DFT results

1. orthorhombic NiZnGa [Amm2]: r2SCAN wavelength (dip in reflectance) 400 nm, reflectance (dip in reflectance) 39 %
2. monoclinic HfTi2NiPd3As4 [Pm]: r2SCAN nearest neighbours (Ni–As) 2.35 Å, nearest neighbours (Pd–As) 2.45 Å, nearest neighbours (Ti–As) 2.53 Å, nearest neighbours (Hf–As) 2.70 Å
3. monoclinic HfZr2C3 [C2/m]: r2SCAN bulk modulus 235 GPa
4. monoclinic AcPdScSe3 [P21/m]: r2SCAN mean Bader basin volume (Pd) 19.4 Å³, mean Bader basin volume (Sc) 10.9 Å³, mean Bader basin volume (Ac) 24.5 Å³, mean Bader basin volume (Se) 29.1 Å³
5. monoclinic La3Ir2Al4 [C2/m], recoil-free γ-ray resonance absorption by iridium-193: r2SCAN isomer shift against Ir metal (Ir) 0.94 mm/s
6. rhombohedral Sc3Ni7Al2 [R-3m]: r2SCAN reflectance (450 nm) 52 %, reflectance (550 nm) 55 %, reflectance (633 nm) 62 %, reflectance (650 nm) 64 %
7. TiNiC [P-62m]: r2SCAN (remark: metallic, and in good metals electrons carry most of the heat) bulk over shear modulus 1.94, longitudinal sound speed 8.20 km/s, transverse sound speed 4.53 km/s, mean sound speed 5.05 km/s, Debye temperature 707 K, minimum lattice thermal conductivity 2.1 W/(m K)
8. MgCu2-type TmAl2: r2SCAN reflectance (450 nm) 62 %, reflectance (550 nm) 67 %, reflectance (633 nm) 63 %, reflectance (650 nm) 62 %